crystal, symmetry, theory, theoretical smallest direct gap [eV]
Mg2CdO3 (magnesium cadmium oxide), P-3m1, r2SCAN+rVV10, 2.836